Computed values

r2SCAN meta-GGA gives BeCdO₂ (space group P4₁2₁2) a mass density of 5.97 g/cc, an E_compound − E_competing phases of 114 meV atom⁻¹ and an E_coh of 4.64 eV atom⁻¹.
r²SCAN+rVV10 gives Ni3GeS5 (space group Cmcm) a mass density of 4.25 g/cc, an E_compound − E_competing phases of 270 meV atom⁻¹, an E_coh of 4.00 eV atom⁻¹ and a Fermi-level density of states of 0.51 per eV per atom.
r2SCAN meta-GGA gives TaSiO4 (space group P3) a mass density of 5.37 g/cc, an E_compound − E_competing phases of 64 meV atom⁻¹ and an E_coh of 6.91 eV atom⁻¹.
r2SCAN meta-GGA predicts that BaHf₂N₄Sr (space group P2₁/m) has a mass density of 7.68 g/cc, an E_compound − E_competing phases of 0 meV atom⁻¹ and an E_coh of 6.06 eV atom⁻¹.
r²SCAN+U gives molybdenum(V) oxide (space group P-1) a mass density of 4.17 g/cc and an E_compound − E_competing phases of 34 meV atom⁻¹.
r2SCAN meta-GGA predicts that Be₄KP₃ (space group P-43m) has a mass density of 1.99 g/cc, an E_compound − E_competing phases of 255 meV atom⁻¹, an E_coh of 3.50 eV atom⁻¹ and a Fermi-level density of states of 0.24 per eV per atom.
r2SCAN meta-GGA predicts that Co₂₇Cr₃Pt₁₀ (space group P-6m2) has a mass density of 12.58 g/cc, an E_compound − E_competing phases of 59 meV atom⁻¹, an E_coh of 4.97 eV atom⁻¹ and a Fermi-level density of states of 0.51 per eV per atom.
r²SCAN+rVV10 gives BP₅Si₃ (space group P2₁) a mass density of 2.67 g/cc, an E_compound − E_competing phases of 100 meV atom⁻¹ and an E_coh of 4.42 eV atom⁻¹.
r²SCAN+rVV10 gives rhodium ditelluride (space group Pnma) (NM calculation) a mass density of 8.20 g/cc, an E_coh of 4.08 eV atom⁻¹ and a Fermi-level density of states of 0.423 per eV per atom. In experiments on RhTe2 (pyrite, Pa-3), the density is 8.84 g/cm³ (polycrystal).
r2SCAN meta-GGA predicts that cobalt monogermanide (space group C2/m) has a mass density of 8.08 g/cc and an E_coh of 4.25 eV atom⁻¹. Experiment gives CoGe (Ni3Sn4 type, C2/m) a density of 8.24 g/cm³ (pycnometric).
r2SCAN meta-GGA gives S₈Sc₄Si (space group F-43m) a mass density of 2.76 g/cc, an E_compound − E_competing phases of 125 meV atom⁻¹ and an E_coh of 5.14 eV atom⁻¹.
r²SCAN+rVV10 predicts that Se₆TaV₂Zr (space group R-3) has a mass density of 6.53 g/cc, an E_compound − E_competing phases of 109 meV atom⁻¹, an E_coh of 5.13 eV atom⁻¹ and a Fermi-level density of states of 0.22 per eV per atom.
r²SCAN+rVV10 gives XeBr2 (space group Pmma) a mass density of 3.73 g/cc and an E_coh of 1.02 eV atom⁻¹.
r2SCAN meta-GGA gives Ga₃O₆Sc (space group R-3m) a mass density of 5.47 g/cc, an E_compound − E_competing phases of 82 meV atom⁻¹ and an E_coh of 5.41 eV atom⁻¹.
r²SCAN+rVV10 predicts that dichromium triselenide (space group C2/c) has a mass density of 5.67 g/cc, an E_coh of 3.94 eV atom⁻¹ and a Fermi-level density of states of 0.155 per eV per atom. Measurements on Cr2Se3 (M (monoclinic, I2/m), C2/m) find a density of 5.84 g/cm³ (X-ray density). Measurements on Cr2Se3 (phase not stated) find a cohesive energy of 3.47 eV per atom (heats of formation).
r2SCAN meta-GGA predicts that BaMn₃S₄ (space group Pbcm) has a mass density of 3.52 g/cc, an E_compound − E_competing phases of 36 meV atom⁻¹ and an E_coh of 4.37 eV atom⁻¹.
r2SCAN meta-GGA predicts that In8C (space group P-3m1) has a mass density of 6.97 g/cc, an E_coh of 2.81 eV atom⁻¹ and a Fermi-level density of states of 0.37 per eV per atom.
r2SCAN meta-GGA predicts that Be₃CCr₃ (space group Fd-3m) has a mass density of 4.86 g/cc, an E_compound − E_competing phases of 79 meV atom⁻¹, an E_coh of 4.31 eV atom⁻¹ and a Fermi-level density of states of 0.29 per eV per atom.
r²SCAN+rVV10 gives CuGaGeP₃ (space group P2) a mass density of 4.44 g/cc, an E_compound − E_competing phases of 42 meV atom⁻¹, an E_coh of 3.88 eV atom⁻¹ and a Fermi-level density of states of 0.11 per eV per atom.
r2SCAN meta-GGA predicts that Ba₃MgTe₄ (space group P2/m) has a mass density of 4.67 g/cc, an E_compound − E_competing phases of 54 meV atom⁻¹ and an E_coh of 3.91 eV atom⁻¹.
r²SCAN+rVV10 predicts that NO₄RuW (space group C2/c) has a mass density of 7.80 g/cc, an E_compound − E_competing phases of 207 meV atom⁻¹, an E_coh of 5.87 eV atom⁻¹ and a Fermi-level density of states of 0.07 per eV per atom.
r2SCAN meta-GGA gives CaF₂OPt (space group P2₁/c) a mass density of 7.24 g/cc, an E_compound − E_competing phases of 93 meV atom⁻¹ and an E_coh of 5.13 eV atom⁻¹.
r²SCAN+U predicts that Ca4TiO5 (space group R-3m) has a mass density of 3.67 g/cc and an E_compound − E_competing phases of 55 meV atom⁻¹.
r2SCAN meta-GGA gives BeCs₂MoO₄ (space group I-4) a mass density of 5.30 g/cc and an E_coh of 4.73 eV atom⁻¹.